Within r2SCAN on HSE06 geometries, an Al atom occupying a Si lattice site paired with a Ti atom occupying a Si lattice site in beta-silicon nitride (charge 0, spin 1/2, about C1 symmetry, nucleus: Ti with 4 N at 1.83 to 1.89 Å, part of the defect, 4.48 Å from the atom with the most spin) (remark: transition-metal guests' couplings missed their lab check; in a test radical the isotropic part was over 25% off the all-electron value) is found to have an isotropic hyperfine parameter a for ⁴⁷Ti of 0.18 MHz and a ⁴⁷Ti anisotropic hyperfine coupling b (A∥ = a + 2b) of -0.03 MHz.